| compound | method | remark | calculated E$_g$ (Tauc) [eV] | RI at 633 nm |
|---|---|---|---|---|
| La$_{19.4}$Ti$_{10.2}$Al$_{8.3}$O$_{62}$ glass | r²SCAN with HSE06's shift | a learned potential made the glass | 4.65 | 2.033 |